compound  symmetry  system  functional  remark  result
diamond cubic Si  Fd-3m  Ag on Si's site next to interstitial H, in its lowest form at each charge  HSE06  it may have changed its form  change in formation energy at a hydrostatic volume change of +1.5% (charge -1, Fermi level at the valence band top) -110 meV; change in formation energy at +2% biaxial strain in the (001) plane in the most favourable orientation (charge -1, Fermi level at the valence band top) -470 meV
gallium(III) arsenide (GaAs)  -  W_Ga, in its lowest form at each charge  HSE06  a charge isn't stable at this strain  change in formation energy at a hydrostatic volume change of +1.5% (charge -1, Fermi level at the valence band top) -18 meV; change in formation energy at +2% biaxial strain in the (001) plane in the most favourable orientation (charge -1, Fermi level at the valence band top) -172 meV; change in formation energy at -1% strain under uniaxial stress along [110] in the most favourable orientation (charge -1, Fermi level at the valence band top) -54 meV; change in formation energy at +1% strain under uniaxial stress along [110] in the most favourable orientation (charge -1, Fermi level at the valence band top) -42 meV